According to PBEsol, wurtzite ZnO in P63mc (-1.5% biaxial strain in the (0001) plane) has an energy relative to the unstrained cell of 4.292 meV/atom and a mean in-plane stress, positive in tension of -3.210 GPa.
According to PBE, ZnCdMgO₃ in Cm (+1.5% isotropic strain within the (001) plane) has a longest distance from Zn to its first shell of neighbours of 2.058 Å and a strain normal to the (001) plane of -1.619 %.
At the WC level, VSr₂ScO₆ in P4/mmm (6 GPa) shows a calculated band gap of 0.00 eV.
According to PBEsol, AlInSc₂O₆ in P6̄m2 has a hole mass (harmonic mean over directions) of 1.277 m_e.